Simulation summary

AlNaRh2 (Fm-3m, #225) | r²SCAN | net magnetic moment 0.00 μB per atom
Zn3H2O2 (P-4m2) | r²SCAN | net magnetic moment 0.00 μB per atom